DFT results

The point defect $\mathrm{As_{Si}}$ in MnP-type iridium monosilicide (1 in 16) was studied in DFT (PBE) (remark: doubtful), where its density of states within about 0.4 eV of the Fermi level equals 0.380 states/eV per atom.

Within DFT (PBEsol), P substituting for S in a sheet of Nb2CS2 (25% P) is found to have a density of states within about 0.4 eV of the Fermi level of 0.375 states/eV per atom.